First-principles data

Crystal	System	Method	Result
second transition state for Sc–N bond cleavage in Sc(OH)2(H2O)-NHSc(OH)2(H2O) (ScN cluster model) by HCl in aqueous solution	3 further explicit waters, etchant at 1 mol/L, its parts already together, a path on which the metal first binds the new group; at this point: Sc-N breaks and H transfer	B3LYP-D4/C-PCM	length of the Sc–N bond to the leaving group 2.986 Å; imaginary-mode frequency νi (magnitude) 141 cm⁻¹
gaseous Sc(NH2)2⁻	singlet, anion of: diamidoscandium	ωB97X-D3(BJ)	central atom–ligand distance d(Sc–N) 2.005 Å; θ(N–Sc–N) 125 degrees